DFT results

Within HSE06, LiO (dilithium peroxide) (P6̄m2, no. 187) (+1.5% shear, axes [0001] and [112̄0]) is found to have a mean distance to the nearest neighbour of 1.773 Å, a shortest distance from Li to its first shell of neighbours of 1.938 Å and a longest distance from Li to its first shell of neighbours of 2.184 Å.
CN₃Nb₂W₂ (Pmm2, no. 25) (constrained to the V₂W₂CN₃ lattice) was studied in r²SCAN, where its mean distance to the nearest neighbour equals 2.115 Å and its mean distance from the Nb site to its 6 nearest neighbours equals 2.157 Å.
TaNb2C3 (P-6m2) (on the lattice of TaMo2C3) was studied in PBEsol, where its mean distance to the nearest neighbour equals 2.204 Å and its mean distance from the Nb site to its 6 nearest neighbours equals 2.206 Å.
F₅Fr₂NbO (I4mm, no. 107) (ε = -4.5% along [100], all other strain components zero) was studied in r²SCAN, where its mean distance to the nearest neighbour equals 2.191 Å, its shortest distance from F to its first shell of neighbours equals 1.953 Å and its longest distance from F to its first shell of neighbours equals 2.088 Å.